DFT results

Crystal & Symmetry & Method & Remark & E_mix (ref. Ag2Mn2TiSe6 and Li2Mn2TiSe6, both P-31m) [meV/atom] \\
\hline
LiAgMn2TiSe6 & P312 & WC & doubtful: it includes the strain energy of another functional's geometry & -5.229 \\